| formula | symmetry | functional | remark | energy of mixing from K2N2F and Rb2N2F in the C2/m structure [meV/atom] |
|---|---|---|---|---|
| Rb₃KN₄F₂ | Cm | AM05 | doubtful: it includes the strain energy of another functional's geometry | 2.957 |